Calculated properties

According to TM, Na substituting for Al in purple plague (AuAl2) in Fm-3m (6.25% Na) has a density of states within about 0.4 eV of the Fermi level of 0.326 states/eV per atom.
According to r2SCAN+SOC, Nb3Mo13 in Amm2 has a density of states within about 0.4 eV of the Fermi level of 0.516 states/eV per atom.
According to WC, a (110) slab of LiZrPtGa intermetallic in F-43m, cubic (thickness t = 4.4 Å) (remark: doubtful: it includes the strain energy of another functional's geometry) has a surface energy of 1.66 J/m².
At the LDA level, Sc3Pd2Ga4 intermetallic in P-6, hexagonal (remark: doubtful: it includes the strain energy of another functional's geometry) shows a formation energy of -0.84 eV per atom.
At the HSE06 level, the (11-20) surface of MgScCu2Ga2 in P-3m1 (4.2 Å film) shows a density of states within about 0.2 eV of the Fermi level of 0.462 states/eV per atom.
At the PBEsol level, the (100) surface of Ru2CuAl6 in C2/m (8.4 Å film) shows a density of states within about 0.2 eV of the Fermi level of 0.367 states/eV per atom.
At the optB88-vdW level, MgZn2-type BaMg2 shows a density of states within about 0.4 eV of the Fermi level of 0.834 states/eV per atom.
According to PBEsol, ScHf2NbCo8 in R3m has a density of states within about 0.4 eV of the Fermi level of 1.291 states/eV per atom.